w-AlN, Y–Ti defect pair (YAl–TiAl), charge -1, spin 1, about Cs symmetry, nucleus: Al with 4 N at 1.85 to 1.92 Å, 2.87 Å from the atom with the most spin, mean of 2 alike by PBEsol on HSE06 geometries (remark: the isotropic part lacks core polarization) => ²⁷Al isotropic hyperfine coupling constant 7.69 MHz, ²⁷Al anisotropic hyperfine constant b (A∥ = a + 2b) 0.45 MHz
α-Al$_{2}$O$_{3}$, Ir at the Al position (IrAl), charge +1, spin 1/2, about C3 symmetry, nucleus: Al with 6 O at 1.81 to 2.07 Å, 2.72 Å from the atom with the most spin by PBEsol on HSE06 geometries (remark: the isotropic part lacks core polarization) => ²⁷Al isotropic hyperfine coupling constant 8.90 MHz, ²⁷Al anisotropic hyperfine constant b (A∥ = a + 2b) 1.32 MHz